Sn5Ge5Si2 (Cm, monoclinic), neutral silicon-on-germanium antisite (next to 2 Ge and 2 Sn), cell size N_atoms = 36; GGA-PBEsol (remark: doubtful: it relaxed to a cell whose proportions differ from the given one's by over 8%); D(E) averaged from about 0.4 eV below to about 0.4 eV above EF 0.106 states/eV per atom
τ-Co23B6, germanium on the cobalt site (next to 3 B), substituted fraction x = 1/23; mBEEF; D(E) averaged from about 0.4 eV below to about 0.4 eV above EF 0.764 states/eV per atom; spin polarization near EF -54.12 %; total spin magnetic moment of the cell 32 μ_B; largest atomic spin magnetic moment 2.189 μ_B
HfTi2Ga2 (P4/mbm), Hg substituting for Ga, 6.25% Hg; HISS (remark: doubtful: the cells may differ in a second way, such as a distortion that only some of them made, so their differences needn't come from the stated change); D(E) averaged from about 0.4 eV below to about 0.4 eV above EF 0.610 states/eV per atom
V2AgGa (P21/m); GGA-PBEsol; D(E) averaged from about 0.4 eV below to about 0.4 eV above EF 0.744 states/eV per atom; Hill shear modulus 56.33 GPa; Young's modulus (Voigt–Reuss–Hill average) 149.9 GPa; highest Gamma-point phonon wavenumber of the calculated cell 317.7 1/cm; polycrystalline Poisson's ratio ν (Hill average) 0.330; polycrystalline longitudinal elastic wave velocity vl 5.259 km/s
Ba8RhAu4 (R-3m); HSE06; D(E) averaged from about 0.4 eV below to about 0.4 eV above EF 0.630 states/eV per atom
B2 CoGa (Pm-3m, cubic), silver on the gallium site, substituted fraction x = 1/16; GGA-PBEsol; D(E) averaged from about 0.4 eV below to about 0.4 eV above EF 0.595 states/eV per atom
Ti3Ni (Imm2, orthorhombic), cobalt on the nickel site, substituted fraction x = 1/9; r²SCAN; D(E) averaged from about 0.4 eV below to about 0.4 eV above EF 1.094 states/eV per atom
L10 NbIr; TASK; D(E) averaged from about 0.4 eV below to about 0.4 eV above EF 0.748 states/eV per atom
Ca2Pt3PdAl4 (P-4m2, tetragonal); r2SCAN+SOC; D(E) averaged from about 0.4 eV below to about 0.4 eV above EF 0.453 states/eV per atom
Nb2RuIr9 (P4/mmm, tetragonal); HSE06; D(E) averaged from about 0.4 eV below to about 0.4 eV above EF 0.508 states/eV per atom
Au4Ag7Sb (C2/m); mTASK; D(E) averaged from about 0.4 eV below to about 0.4 eV above EF 0.226 states/eV per atom
WCr2BiO8 (Cmmm, orthorhombic), neutral tungsten-on-chromium antisite, cell size N_atoms = 24; GGA-PBEsol; D(E) averaged from about 0.4 eV below to about 0.4 eV above EF 0.250 states/eV per atom; spin polarization near EF -16.47 %; total spin magnetic moment of the cell 8.141 μ_B; largest atomic spin magnetic moment 2.346 μ_B
Zr2PdPtGe2 (Pmc2_1, orthorhombic); r²SCAN; D(E) averaged from about 0.4 eV below to about 0.4 eV above EF 0.253 states/eV per atom; mixing energy relative to ZrPtGe and ZrPdGe in the Pnma structure -5.158 meV per atom
6R-tantalum(IV) selenide, gadolinium on the tantalum site (site 2 of 2), substituted fraction x = 1/8; LDA+U; D(E) averaged from about 0.4 eV below to about 0.4 eV above EF 0.516 states/eV per atom; spin polarization near EF 3.12 %; total spin magnetic moment of the cell 7.238 μ_B; largest atomic spin magnetic moment 6.913 μ_B
TiCoNi2Al4 (P4/mmm), neutral Co-on-Al antisite, 32-atom cell; HSEsol; D(E) averaged from about 0.4 eV below to about 0.4 eV above EF 0.342 states/eV per atom
Ti2In5 (P4/mbm, tetragonal), manganese on the titanium site, substituted fraction x = 1/8; r²SCAN (remark: doubtful: the cells may be in different spin or electronic states, so their differences needn't come from the stated change); D(E) averaged from about 0.4 eV below to about 0.4 eV above EF 0.487 states/eV per atom; total spin magnetic moment of the cell 0.224 μ_B